Computed values

r2SCAN gives KAgSbCl₆ (space group C2, #5) (lattice parameters set to KAgBiCl₆ values) (remark: doubtful: the average over energy may be far from the value at the Fermi level itself, and can even change the other way) a density of states within about 0.2 eV of the Fermi level of 0.599 states/eV per atom. MACE-MPA-0+D3(BJ) (machine-learned potential) gives ZnScGaS₃Te (space group P1, #1) a volume of 24.6 Å³/atom. PBEsol predicts that A15 Mo₃Al has a lowest optical phonon at the zone centre (negative if imaginary) of 161.4 cm⁻¹. WC gives Mg₂TiRh₄In (space group P4/mmm, #123) a calculated band gap of 0.00 eV. LDA gives ScGa₂AlN₄ (space group R3̄m, #166) a hole mass (harmonic mean over directions) of 0.698 m_e. PET-OMat-S (machine-learned potential) predicts that K₂PbSnAs₂ (space group P3m1, #156) has a bulk modulus of 21 GPa. PBEsol predicts that BaSr₂ZrAl₂O₉ (space group P3̄m1, #164) (+0.5% (0001) biaxial strain) has a volume of 12.2 Å³/atom. HSE06 predicts that SiO₂ (silica) (space group P2₁/c, #14) ((001) in-plane biaxial strain of -2.4%, no out-of-plane cell relaxation) has a calculated band gap of 7.68 eV. Experiment gives unstrained SiO2 (hexagonal, P3121) a band gap of 8.9 eV (direct). r2SCAN+rVV10+SOC gives Na₂BiInS₄ (space group P2/m, #10) a formation energy of -1.00 eV/atom. r2SCAN+D3(BJ) gives In₃Ga₃SSe₅ (space group Cm, #8) a volume of 26.7 Å³/atom. r2SCAN predicts that CaYAgTe₃ (space group Cmcm, #63) has a lattice constant a of 4.329 Å, a lattice constant b of 14.50 Å, a lattice constant c of 11.43 Å, a density of 5.737 g/cm³, a mean distance to the nearest neighbour of 2.908 Å and a mean distance from Ag to its 4 nearest neighbours of 2.785 Å. r2SCAN predicts that Nb6IrPt (space group Pm-3) has a density of 11.43 g/cm³, a mean distance to the nearest neighbour of 2.643 Å, a lattice constant a of 5.159 Å, a mean distance from Pt to its 12 nearest neighbours of 2.888 Å and a mean distance from Ir to its 12 nearest neighbours of 2.880 Å. SCAN predicts that Ti₃Au (space group P4/mmm, #123) (+2% (001) biaxial strain) has a density of states within about 0.2 eV of the Fermi level of 0.978 states/eV per atom and a mean Fermi velocity of 2.274 10⁵ m/s. G0W0+BSE predicts that RbKAu₂C₄ (space group P4̄m2, #115) has a binding energy of the lowest direct exciton of 0.727 eV, an energy of the lowest bright exciton of 3.049 eV and a refractive index at 589 nm with excitons of 2.243. r2SCAN gives La₃Bi₆SbAs₂ (space group C2/m, #12) (+0.5% (010) biaxial strain) a density of states within about 0.4 eV of the Fermi level of 0.552 states/eV per atom, an energy relative to the unstrained cell of 0.519 meV/atom and a mean in-plane stress, positive in tension of 0.555 GPa. PET-OMAD-S (machine-learned potential) predicts that Cd₃HgSeTe₃ (space group R3m, #160) has a formation energy of -0.34 eV/atom.